DFT results

crystal; symmetry; system; functional; remark; result
Tb2Ti2O5S2; I4/mmm; F on O's site, site 8g at 0 0.5 0.1; r2SCAN with HSE06 band edges; further charges may be stable; "number of unpaired electrons (q = +1) 0.00; number of unpaired electrons (q = 0) 1"
C7H12Li2O11S; #2; (100)-oriented surface, terminated by half a plane of H, with half a plane of H4O4, H, HO, 2 C, half a plane of H and O beneath; r2SCAN+rVV10; -; out-of-plane displacement of outer hydrogen atoms (positive away from the slab centre) -1.17 Å
DyCoC; #131; (101)-oriented surface, terminated by half a plane of Co, with Dy beneath; DFT (r2SCAN); -; electron work function 2.99 eV
Ca2SnO4; #74; F substituting for O (F_O), Wyckoff position 8i (0.24, 0.25, 0.04), at the chemical potential limit that most favours the defect; r2SCAN with HSE06 band edges; -; "formation energy at the VBM for charge state +1 -2.18 eV; formation energy at the VBM for charge state -1 4.32 eV"